r2SCAN predicts that RhCu4Al5 intermetallic (C2/m, #12) (biaxial ε_∥ = +4.5%, (010) plane) has a theoretical band gap of 0.0 eV. ωB97X gives Ga3AlP2SbAs (P1, #1) (pressurized to 4 GPa) a theoretical band gap of 5.4 eV.